Computed values

crystal & symmetry & case & functional & remark & result \\
\hline
Bi2PCl & No. 156 & - & rev-vdW-DF2 & - & DOS within ~0.4 eV of EF 0.391 states/eV per atom \\
MoSi3C4 & No. 156 & - & LDA & doubtful: the average over energy may be far from the value at the Fermi level itself, and can even change the other way & DOS within ~0.4 eV of EF 0.226 states/eV per atom \\
Ru2Ni6GeSi3 & No. 6 & - & vdW-DF-C09 & - & DOS within ~0.4 eV of EF 0.630 states/eV per atom \\
HfTi3Nb2N6 & No. 156 & 6 GPa & PBEsol & - & DOS within ~0.4 eV of EF 0.408 states/eV per atom \\
NbW3O8 & No. 8 & using the NbV3O8 cell parameters & PBE & doubtful: a control may not isolate what it is meant to, or may not be quite as described & DOS within ~0.4 eV of EF 0.396 states/eV per atom \\
NiAsSe & No. 198 & - & PBE & - & DOS within ~0.4 eV of EF 0.494 states/eV per atom \\
MgCo6Ge6 & No. 191 & +3.6% uniaxial deformation along [11-20], cell otherwise fixed & LDA & - & DOS within ~0.4 eV of EF 0.656 states/eV per atom \\
Sc2Pt3Si2 & No. 55 & +0.75% (010) biaxial strain & PBE & - & DOS within ~0.4 eV of EF 0.251 states/eV per atom; energy relative to the unstrained structure 1.704 meV/atom; average of the two in-plane principal stresses (tension taken as positive) 2.201 GPa \\
Nb2MoRu9 & P4/mmm & at 4 GPa & r²SCAN & - & DOS within ~0.4 eV of EF 0.974 states/eV per atom \\
HfTaSi2O8 & No. 12 & -2.25% equibiaxial strain in (100), other strain components zero & r²SCAN & doubtful & DOS within ~0.4 eV of EF 0.076 states/eV per atom \\
InAuO & No. 111 & - & PBEsol & - & DOS within ~0.4 eV of EF 0.219 states/eV per atom \\
NaGe5 & No. 113 & +1% uniaxial strain parallel to [110] & LDA & - & DOS within ~0.4 eV of EF 0.201 states/eV per atom; uniaxial stress (tension positive) 1.303 GPa \\
Hf5ZrCN5 & No. 8 & -2.4% uniaxial strain parallel to [001] & PBEsol & - & DOS within ~0.4 eV of EF 0.275 states/eV per atom; energy relative to the unstrained structure 8.344 meV/atom; uniaxial stress (tension positive) -9.884 GPa \\
W2Mo5CrN8 & No. 6 & -3% uniaxial strain parallel to [010] & PBE & - & DOS within ~0.4 eV of EF 0.428 states/eV per atom \\
Hf2Ti5N7 & Immm & -3.6% biaxial strain in the (001) plane & rSCAN & - & DOS within ~0.4 eV of EF 0.352 states/eV per atom \\
copper(II) oxide & - & nanosheet & PBEsol & - & DOS within ~0.4 eV of EF 0.471 states/eV per atom \\
Nb2CN & No. 74 & - & PBE & doubtful & DOS within ~0.4 eV of EF 0.435 states/eV per atom \\
Ba2YCu3O8 & P4/mmm & at 8 GPa & LAK & - & DOS within ~0.4 eV of EF 0.384 states/eV per atom \\
Ga2NP & No. 38 & - & LDA & - & DOS within ~0.4 eV of EF 0.061 states/eV per atom \\
TiV2NbO8 & No. 35 & -3% uniaxial strain parallel to [001] & PBEsol & - & DOS within ~0.4 eV of EF 0.397 states/eV per atom; spin polarization ratio near the Fermi energy 73.54 %; largest on-site spin moment 1.004 μ_B; energy relative to the unstrained structure 9.206 meV/atom; uniaxial stress (tension positive) -9.437 GPa \\
TlTi5Se8 & C2/m & - & PW91 & - & DOS within ~0.4 eV of EF 0.729 states/eV per atom \\
LaPdFeGe2 & No. 22 & - & r²SCAN & - & DOS within ~0.4 eV of EF 0.568 states/eV per atom; largest on-site spin moment 2.779 μ_B \\
Ti3NbCo8 & R3m & - & PBEsol & - & DOS within ~0.4 eV of EF 1.425 states/eV per atom \\
ruthenium oxide & No. 205 & 3 GPa & PBEsol & - & DOS within ~0.4 eV of EF 0.474 states/eV per atom \\